{"formula": "CaCu16Ge8Hg7S32", "sg": "Cm", "case": "no spin", "xc": "r2SCANh", "computed band gap [eV]": 1.14}